Calculated properties

| formula | space group | system | method | result |
|---|---|---|---|---|
| Mo$_{2}$WCr$_{3}$C$_{6}$ | P3m1 | neutral C-site vacancy (site 4 of 6), 48-atom cell, from the pure elements | GGA-PBEsol | energy of formation 1.99 eV |
| rhombohedral FeBiO$_{3}$ | - | Sb dopant on a Fe site, 1 in 8 | r²SCAN | cell spin magnetic moment 3 Bohr magnetons; maximum spin magnetic moment on a single atom 3.888 Bohr magnetons |